Computed values

formula; space group; method; result; lab value
Ba3SrTe4 (barium strontium telluride); Cmmm; HSE; calculated E_g 2.31 eV; -
SrAs2O4; C2; r2SCAN+rVV10; "minimum arsenic–oxygen bond distance d_min 1.72 Å; minimum strontium–oxygen bond distance d_min 2.44 Å"; -
intermetallic PtZn2; Cmcm; r²SCAN; "imaginary part of the interband dielectric function at 0.5 eV 17; imaginary part of the interband dielectric function at 0.75 eV 29; imaginary part of the interband dielectric function at 1 eV 37; imaginary part of the interband dielectric function at 1.25 eV 26; imaginary part of the interband dielectric function at 1.5 eV 17; imaginary part of the interband dielectric function at 2 eV 11"; -
intermetallic Ba2Ir3AuSn4; P-4m2; r²SCAN; "average atomic basin volume of barium from Bader analysis 25.0 Å³; average atomic basin volume of iridium from Bader analysis 27.2 Å³; average atomic basin volume of gold from Bader analysis 24.8 Å³; average atomic basin volume of tin from Bader analysis 21.1 Å³"; -
C7H10N2O2; P-1; r2SCAN+rVV10; "K/μ 1.89; compressional wave velocity 4.10 km/s; sound velocity v_T (shear mode) 2.28 km/s; average sound velocity 2.54 km/s; θ_Debye 374 K; κ_L,min 1.2 W/(m K)"; -
Th2AmAs3 (thorium americium arsenide); Immm; r2SCAN+rVV10; "principal EFG component V_zz at the Th site 1.53 ×10²¹ V/m²; Th-site field-gradient asymmetry parameter 0.76; Th quadrupolar coupling constant C_Q (absolute value) 115 MHz; maximum thorium nuclear quadrupole resonance (NQR) frequency 31.7 MHz"; -
Y6Mg3Zn; P21/m; r²SCAN; "Y 4d partial density of states at the Fermi level per eV per Y atom 1.29; Zn 3d partial density of states at the Fermi level per eV per Zn atom 0.021"; -
Sn2GeTe3; Immm; r2SCAN+rVV10; N(E_F) 0.005 per eV per atom; -
Tl3Mn2SnCl9; P-3m1; r2SCAN+U+rVV10; energy offset ΔE to the next same-spin valence band 1.08 eV; -
intermetallic Ti6TaZn5; Immm; r²SCAN; "stiffness coefficient c11 231 GPa; stiffness coefficient c12 107 GPa; stiffness coefficient c13 34.9 GPa; stiffness coefficient c22 158 GPa; stiffness coefficient c23 105 GPa; stiffness coefficient c33 229 GPa"; -
RbVBrCl4; C2/m; r2SCAN+U+rVV10; "effective mass of holes at 2° to the c-axis 9.5 m_0; hole eff. mass (b direction) 11 m_0"; -
C10H6O4N4; Fmmm; r²SCAN; r2SCAN E_g w/o SOC 2.14 eV; -
double perovskite Sr2YOsO6; -; r²SCAN; "average atomic basin volume of strontium from Bader analysis 16.5 Å³; average atomic basin volume of yttrium from Bader analysis 11.8 Å³; average atomic basin volume of osmium from Bader analysis 10.6 Å³; average atomic basin volume of oxygen from Bader analysis 13.7 Å³"; -
intermetallic BaPdAu; P-6m2; r²SCAN; "CIELAB lightness 68; a* value 0.00; CIE 1976 b* coordinate -5; CIELAB chroma C* 5"; -
ZrVB3; Cmcm; r²SCAN; "real permittivity ε′ at 633 nm 2.3; imaginary dielectric function ε_2(633 nm) 21"; -
Li6CrO5Br; I-4m2; r2SCAN+U; "E_VBM − E_VBM(opposite spin) 1.57 eV; CBM offset between the two spin channels 0.88 eV"; -
intermetallic Hf2Co2Pd; P4/mbm; r²SCAN; ΔE_f -0.39 eV/atom; -
AgInBr4; P-42c; r2SCAN+rVV10; calculated E_g 2.46 eV; -
C14H9O10S2Yb; P-1; r2SCAN+rVV10; "number of electrons in occupied 5d states per Yb atom 1.2; Yb 5d-band center vs. VBM (occupied states) -3.93 eV; number of electrons in occupied 4f states per Yb atom 13; Yb 4f-band center vs. VBM (occupied states) -1.37 eV; number of electrons in occupied 1s states per H atom 0.6; H 1s-band center vs. VBM (occupied states) -5.60 eV"; -
Sm2MnTiO6 (samarium manganese titanium oxide); P21/c; r2SCAN+U; "hole effective mass m_h* normal to the (001) plane 1.2 m_0; hole mass along the a-axis 24 m_0"; -
CaCu3Ga2Sb2O12; Pn-3; r²SCAN; incompressibility 208 GPa; -
CoRh6Ga; C2/m; HSE; calculated E_g 0.00 eV; -
intermetallic UAl3; Pm-3m; r²SCAN; "G 68.7 GPa; modulus of elasticity in tension 164 GPa; transverse contraction ratio 0.19; theoretical density 6.72 g/cc; inverse volume compressibility 88.2 GPa; universal anisotropy factor A_U 0.09"; density 6.72 g/cm³ (X-ray density)
NaLiMnSe2 (sodium lithium manganese selenide); P3m1; r²SCAN; "Bader partial charge averaged over Na sites 0.86 e; Bader partial charge averaged over Li sites 0.87 e; Bader partial charge averaged over Mn sites 1.08 e; Bader partial charge averaged over Se sites -1.40 e"; -
Zr2PSe2; R-3m; r2SCAN+rVV10; ΔE_f -1.57 eV/atom; -
orthorhombic CrB; -; r²SCAN; highest spin moment in any atom-centred sphere 0.59 Bohr magnetons; -
La5SeS4; Immm; r2SCAN+rVV10; atomic volume 25.8 Å^3/atom; -
MgFeIr2; P4/mmm; r²SCAN; "density of states at the Fermi energy including spin-orbit interaction 0.31 per eV per atom; SOC-corrected cohesive energy 5.05 eV/atom"; -
NbCo2Zn; Fm-3m; r²SCAN; "average atomic basin volume of niobium from Bader analysis 13.4 Å³; average atomic basin volume of cobalt from Bader analysis 13.2 Å³; average atomic basin volume of zinc from Bader analysis 12.1 Å³"; -
CsCuPuSe3 (cesium copper plutonium selenide); Cmcm; r2SCAN+rVV10; "average atomic basin volume of cesium from Bader analysis 36.9 Å³; average atomic basin volume of copper from Bader analysis 14.6 Å³; average atomic basin volume of plutonium from Bader analysis 19.6 Å³; average atomic basin volume of selenium from Bader analysis 33.8 Å³"; -
Bi2ZnVO6 (bismuth zinc vanadium oxide); Cm; r2SCAN+U shifted to the HSE06 gap; "refractive index n (λ → ∞) 2.26; high-frequency dielectric constant ε_∞ 5.12; real part of the complex refractive index at 589 nm 2.34; long-wavelength Δn 0.078; birefringence at a wavelength of 589 nm 0.097; direct absorption onset at α = 1 μm⁻¹ 3.19 eV"; -
TlCuTe; P-6m2; r2SCAN+rVV10; "Tl 6s partial density of states at the Fermi level per eV per Tl atom 0.015; Tl 6p partial density of states at the Fermi level per eV per Tl atom 0.090; Cu 3d partial density of states at the Fermi level per eV per Cu atom 0.12; Te 5s partial density of states at the Fermi level per eV per Te atom 0.00; Te 5p partial density of states at the Fermi level per eV per Te atom 0.24"; -